* TaMoSSe3 [P3m1], ε_biax = +0.5% in the (0001) plane: PBE+D3(BJ) computed bandgap 0.00 eV
* TlBiBr4 [Cmmm]: revPBE computed bandgap 1.17 eV
* BaSO4 (barium sulfate) [Cmcm]: MS2 computed bandgap 6.20 eV
* BaPbSn2O6 [P4/mmm], ε_biax = +1.6% in the (001) plane: HSE06@PBE computed bandgap 2.10 eV